Formula & Symmetry & System & measured & Method & Result \\
\hline
Si3B11 & Cm & - & - & DFT (r2SCAN) & bulk elastic modulus 175 GPa \\
PdBe2 & Pnma & - & - & DFT (r2SCAN) & computed energy band gap 0.00 eV \\
rhombohedral lead zirconium oxide & R3m & - & PbZrO3 (Pbam): bulk modulus 102 GPa & r2SCAN+rVV10 & bulk elastic modulus 136 GPa \\
AlTi7N8 & P4/mmm & - & - & DFT (r2SCAN) & ρ 5.26 g/cc; decomposition energy (negative if stable) 54 meV per atom; cohesive energy 6.52 eV atom⁻¹; Fermi-level density of states 0.36 per eV per atom \\
TaNi2B2 & I4/mmm & - & - & DFT (PBEsol) & bulk elastic modulus 301 GPa \\
Zn2SnSiP4 & I-4 & temperature: 300, mass of: Si, mass: 74.0 & - & Boltzmann equation in r2SCAN, with Si's mass set to 74 & coherence fraction κC/(κP + κC) at 300 K from r2SCAN BTE calculations with one element's mass modified 0.27 %; four-phonon contribution to the total scattering rate of heat-carrying phonons at 300 K with one element's mass modified (BTE, r2SCAN) 9.1 %; phonon MFP at 50% κL accumulation at 300 K from the r2SCAN BTE with the atomic mass of one element modified 441.7 nm; κph,a (300 K, r2SCAN BTE, modified mass for one atomic species) 32.69 W/m-K; κL along b at 300 K (r2SCAN, phonon BTE, modified mass for one element) 32.69 W/m-K; r²SCAN Boltzmann transport lattice thermal conductivity κ_lat along c at 300 K with an artificial mass for one element 30.79 W/m-K \\
Pt7AsS13 & P2/m & - & - & DFT (r2SCAN) & net magnetization 0.00 μB per atom \\
ScMg3Si4 & Pmm2 & - & - & DFT (r2SCAN) & net magnetization 0.00 μB per atom \\
trisilicon tetranitride & C2/m & - & Si3N4 (phase not stated): shear modulus 123 GPa (ceramic, hot-pressed); Si3N4 (β, P63/m): Young's modulus 304 GPa (ceramic, sintered) & DFT (r2SCAN) & shear modulus G 100 GPa; Young's modulus 250 GPa \\
TiSe5 & Cmcm & (010) surface & - & r2SCAN+D4 & E_surf 0.12 J/m^2 \\
Ag2AuSn5P6 & I-42m & temperature: 300 & - & Boltzmann equation in r2SCAN & minimum over directions of the lattice thermal conductivity κl at 300 K from r2SCAN Boltzmann transport 0.50 W/m-K; r2SCAN Boltzmann-transport lattice thermal conductivity anisotropy (highest/lowest direction) at 300 K 1.11; mean fractional phonon linewidth at T = 300 K from r²SCAN Boltzmann transport calculations 5.82 %; relative coherence contribution to the lattice thermal conductivity at 300 K (BTE, r2SCAN) 44.94 % \\
orthorhombic scandium tungstate(100) surface & - & - & - & DFT (r2SCAN) & E_vac − E_VBM 8.49 eV \\